First-principles data

Task: estimate the r²SCAN result for SrInSn in P63mc (on the lattice of SrHgSn) (remark: without LO-TO splitting).
Answer: highest optical phonon frequency at Γ 155 1/cm

Q: What does GGA-PBEsol give for Ir2In2B in Immm (remark: without LO-TO splitting)?
A: The highest optical phonon frequency at Γ is 626 1/cm.

Task: estimate the HSE result for cubic ScAgCuCd in F-43m (remark: without LO-TO splitting).
Answer: highest optical phonon frequency at Γ 212 1/cm

Task: estimate the r²SCAN result for tetragonal BaCoCu2O4 in P4/mmm (at the lattice parameters of SrCoCu2O4) (remark: without LO-TO splitting).
Answer: highest optical phonon frequency at Γ 630 1/cm

Task: estimate the rVV10 result for orthorhombic Sn3MgO4 in Amm2 (+1.5% [010]/[100] shear strain) (remark: without LO-TO splitting).
Answer: highest optical phonon frequency at Γ 547 1/cm

Q: What does SG4 give for WV2C2 in R-3m (remark: without LO-TO splitting)?
A: The highest optical phonon frequency at Γ is 656 1/cm.

Q: What does r²SCAN give for CaAl2P2 in R-3m (remark: without LO-TO splitting)?
A: The highest optical phonon frequency at Γ is 452 1/cm.

Q: What does GGA-PBEsol give for Al7As2Sb5 in R3m (remark: without LO-TO splitting)?
A: The highest optical phonon frequency at Γ is 359 1/cm.

Task: estimate the GGA-PBEsol result for Heusler HfPd2Sn (remark: without LO-TO splitting).
Answer: highest optical phonon frequency at Γ 147 1/cm

Q: What does PET-OMAD-S (machine-learned potential) give for BaCdO2 in R-3m (remark: without LO-TO splitting)?
A: The highest optical phonon frequency at Γ is 397 1/cm.

Q: What does GGA-PBEsol give for tetragonal V6Zn2C in I4/mmm (remark: without LO-TO splitting)?
A: The highest optical phonon frequency at Γ is 750 1/cm.

Task: estimate the r2SCAN+rVV10 result for monoclinic PtMnSe4 in P2/m (remark: not the ground state; without LO-TO splitting).
Answer: highest optical phonon frequency at Γ 274 1/cm

Task: estimate the r²SCAN result for orthorhombic Pd6In3Ti2Ga in Cmmm (remark: without LO-TO splitting).
Answer: highest optical phonon frequency at Γ 263 1/cm

Q: What does GGA-PBEsol give for tetragonal Co2RhAl in P4/mmm (remark: without LO-TO splitting)?
A: The highest optical phonon frequency at Γ is 352 1/cm.

Task: estimate the GGA-PBEsol result for cubic AuSnSb in F-43m (remark: without LO-TO splitting).
Answer: highest optical phonon frequency at Γ 101 1/cm

Q: What does r²SCAN give for In3PSb2 in I-4m2 (remark: without LO-TO splitting)?
A: The highest optical phonon frequency at Γ is 277 1/cm.